Calculated properties

| Compound | Symmetry | System | Theory | Remark | Result | measured |
|---|---|---|---|---|---|---|
| Mg3O4Zn | Pm-3m, #221 | neutral vacant Zn site (Va_Zn), supercell size: 32 atoms | WC | doubtful: the moment doesn't fit the electron count, so bands are partly filled on this k-mesh | net spin moment of the cell 1.817 μB; largest spin moment on one atom 0.118 μB | - |
| NiPtSi2(100) | Pmn2_1, #31 | 10.6 Å thick | DFT-PBE | - | density of states within about 0.2 eV of the Fermi level 0.367 states/eV per atom | - |
| PrAg2Si2 | I4/mmm | - | DFT (r2SCAN) | - | theoretical band gap 0.0 eV | - |
| Ga4InN5 | I-4, #82 | neutral He interstitial defect (He_i), supercell size: 30 atoms | SCAN | - | theoretical widest gap near the Fermi level 1.521 eV; theoretical gap between filled and empty levels 1.521 eV | In0.20Ga0.80N (alloy, P63mc): band gap 2.4 eV (film, 298 K, n-type, corrected for Fermi energy using interpolated electron mass, resonant Raman scattering) |
| BiSbTe3 | - | two-dimensional crystal, +0.8% in-plane biaxial strain | DFT-PBEsol | - | lattice constant a 4.315 Å; height between the outermost atoms 7.362 Å | - |
| Cd8Zn4SeS7Te4 | P1 | - | DFT (r2SCAN) | - | energy of mixing from Cd2ZnSe2Te and Cd2ZnS2Te in the Cm structure -3.411 meV/atom | - |
| α-OSn | - | neutral H interstitial defect (H_i), -0.75% biaxial strain in the (001) plane, 32-atom supercell | DFT (LDA) | - | density of states within about 0.4 eV of the Fermi level 0.073 states/eV per atom | - |
| TiSSe | - | As substituting for S in a sheet, 8.33% As | DFT-PBE | - | work function 5.6 eV | - |